[r²SCAN] Ca3ZnO4 (space group P6_3mc): largest eigenvalue of κ_lat (r2SCAN, phonon BTE, T = 300 K) = 16.23 W m⁻¹ K⁻¹
[G0W0 from r2SCAN] Sr2Cu3O5 (space group Cmmm), start: r²SCAN: QP gap Eg from r2SCAN-based G0W0 = 1.35 eV, smallest same-spin direct gap from G0W0 on top of r²SCAN = 1.89 eV, spin splitting of the conduction band edge (r2SCAN+G0W0) = 0.00 eV, energy separation between the spin-up and spin-down valence band maxima in single-shot GW starting from r2SCAN = 0.00 eV
[r2SCAN+U, with HSE06's ε∞] WO(PO4) (space group Pna2_1): static relative permittivity = 11.6
[Meep, on r2SCAN] trinickel silicide (space group Pm-3n): extinction ratio of the wire-grid polariser at a wavelength of 365 nm = 21.5 dB, optical transmission through the wire-grid polarizer (WGP) at 365 nm = 64 %
[r²SCAN] ZrAl3-type Pd3In: root-mean-square Fermi speed ⟨v_F²⟩^(1/2) = 6.35 10⁵ m/s, Drude plasma frequency for E ∥ a = 3.31 eV, intraband plasma frequency for b-axis polarisation = 3.31 eV, ħω_p,c = 3.15 eV
[r²SCAN] Ca4Hg3Bi (space group I4/mmm): elastic shear modulus = 23 GPa, Young's modulus E = 58 GPa
[r²SCAN] Nb3P (space group I-4): bulk modulus B0 = 205 GPa
[r²SCAN] VCoGe (space group F-43m): hydrostatic charge constant (dh) = 0.0 pC/N, largest shear piezoelectric strain constant = 16.2 pC/N, max. thickness-shear k² = 7.0 %
[r2SCAN+rVV10] Sr3BiN (space group Pm-3m): volume = 28.1 Å3/atom
[HSE06] Lu2ZnSe4 (space group Fd-3m): calculated Eg^dir = 1.11 eV, calculated band gap including spin-orbit coupling = 0.94 eV
[r²SCAN] Y2IrZn (space group P2_1/m): formation energy per atom = -0.69 eV/atom
[r²SCAN] NaSr4B3N6 (space group Im-3m): bulk modulus B0 = 79 GPa
[Meep, on r2SCAN with the gap of HSE06] chalcopyrite CdSiAs2 (space group I-42d): zone efficiency of a planar lens at 365 nm = 11.4 %
[r²SCAN] Mg2GaSbN4 (space group Pc): D_calc = 4.77 g/cm³, decomposition energy (negative if stable) = -15 meV atom⁻¹, cohesive energy of the solid = 4.07 eV/atom
[GGA-PBEsol] Pd5ZnP (space group P4/mmm): 300 K nanowire resistivity for a square cross section 8 nm on a side = 22.5 μΩ-cm
[r²SCAN] MgGa (space group I41/a): ρ(300 K) for 8 nm × 8 nm wire (r2SCAN, SOC-corrected where applicable) = 37.9 μΩ-cm, Drude relaxation time at 300 K (r2SCAN, with any spin-orbit correction) = 8.3 fs, phonon-limited resistivity at 77 K from the Ziman formula (r2SCAN, including any spin-orbit correction) = 4.23 μΩ-cm, ħω_p (r2SCAN, incl. any SOC correction) = 5.04 eV, temperature coefficient of the phonon-limited resistivity at 300 K (r2SCAN, with any spin-orbit correction) = 0.355 % per K, ρ_max/ρ_min over crystal directions = 1.71